Computed values

r²SCAN predicts that Nb3Sr2CsO10 (space group P4/mmm, #123) has a crystallographic density D_x of 5.17 g/cm^3, a decomposition energy (negative if stable) of -13 meV/atom and an E_coh per atom of 6.32 eV atom⁻¹. r²SCAN gives Nb3Sb4Te3 (space group Im-3m) a crystallographic density D_x of 7.87 g/cm^3, a decomposition energy (negative if stable) of 73 meV/atom, an E_coh per atom of 3.95 eV atom⁻¹ and a DOS at E_F of 0.67 per eV per atom. r²SCAN predicts that IrTe2 (space group Pnma, #62) has a crystallographic density D_x of 10.10 g/cm^3, a decomposition energy (negative if stable) of 19 meV/atom, an E_coh per atom of 4.21 eV atom⁻¹ and a DOS at E_F of 0.27 per eV per atom. In experiments on IrTe2 (P-3m1), the density is 10.3 g/cm³ (X-ray density). PBE predicts that ThGa2 (space group P6/mmm) has a crystallographic density D_x of 9.18 g/cm^3, a decomposition energy (negative if stable) of -57 meV/atom, an E_coh per atom of 4.48 eV atom⁻¹ and a DOS at E_F of 0.20 per eV per atom. r2SCAN+rVV10 gives BaPtGe3 (space group I4mm) a crystallographic density D_x of 8.55 g/cm^3, a decomposition energy (negative if stable) of -83 meV/atom, an E_coh per atom of 4.80 eV atom⁻¹ and a DOS at E_F of 0.30 per eV per atom. r²SCAN gives Pb3ZnSnGe4O14 (space group P1) a crystallographic density D_x of 6.74 g/cm^3, a decomposition energy (negative if stable) of 18 meV/atom and an E_coh per atom of 4.66 eV atom⁻¹. PBE gives CdPdSb (space group F-43m, #216) a crystallographic density D_x of 8.37 g/cm^3, a decomposition energy (negative if stable) of -23 meV/atom, an E_coh per atom of 2.73 eV atom⁻¹ and a DOS at E_F of 0.36 per eV per atom. r2SCAN+rVV10 gives BaSrCaPt3 (space group Cmcm) a crystallographic density D_x of 8.76 g/cm^3, a decomposition energy (negative if stable) of 36 meV/atom, an E_coh per atom of 4.97 eV atom⁻¹ and a DOS at E_F of 0.33 per eV per atom. r2SCAN+rVV10 predicts that Li3YBr6 (space group C2/m) has a crystallographic density D_x of 3.82 g/cm^3 and an E_coh per atom of 3.69 eV atom⁻¹. r²SCAN predicts that Ni9Si4B2 (space group I-42m, #121) has a crystallographic density D_x of 7.25 g/cm^3, a decomposition energy (negative if stable) of -3 meV/atom, an E_coh per atom of 5.32 eV atom⁻¹ and a DOS at E_F of 0.33 per eV per atom. r2SCAN+U gives FeMnSr2O6 (space group R3m, #160) a crystallographic density D_x of 5.35 g/cm^3 and a decomposition energy (negative if stable) of 13 meV/atom. r²SCAN gives Fe2LaGe2 (space group I4/mmm, #139) a crystallographic density D_x of 7.18 g/cm^3, a decomposition energy (negative if stable) of 43 meV/atom, an E_coh per atom of 4.64 eV atom⁻¹ and a DOS at E_F of 0.55 per eV per atom. r²SCAN predicts that MoNa2O4 (space group Cmcm, #63) has a crystallographic density D_x of 3.29 g/cm^3, a decomposition energy (negative if stable) of 36 meV/atom and an E_coh per atom of 4.94 eV atom⁻¹. Experimentally, MoNa2O4 (cubic, H1_1 type, Fd-3m) has a density of 3.6 g/cm³. r2SCAN+rVV10 gives LuBaSb (space group I4/mmm, #139) a crystallographic density D_x of 7.01 g/cm^3, a decomposition energy (negative if stable) of 51 meV/atom, an E_coh per atom of 4.16 eV atom⁻¹ and a DOS at E_F of 0.64 per eV per atom. r2SCAN+rVV10 gives LaPoF (space group P6_3/mmc, #194) a crystallographic density D_x of 8.09 g/cm^3, a decomposition energy (negative if stable) of 3 meV/atom and an E_coh per atom of 5.41 eV atom⁻¹. r2SCAN+rVV10 gives PdBa2O2Cl2 (space group I4/mmm, #139) a crystallographic density D_x of 5.64 g/cm^3, a decomposition energy (negative if stable) of 26 meV/atom and an E_coh per atom of 4.81 eV atom⁻¹.